DFT results

compound & case & theory & remark & ε(+5/-1) − E_VBM, a-InGaZnO4 [eV] \\
\hline
N replacing O near the interface of an amorphous SiO2 layer on amorphous InGaZnO4 & 0.8 Å into the amorphous InGaZnO4 from interface 1, at a site bonded to 1 Ga + 1 In + 1 Si & TASK & one site in one model; includes a wider rearrangement of the stack; not converged with the cell's size; an unsure charge correction; the same calculation in HSE06 missed its lab check & 1.27 \\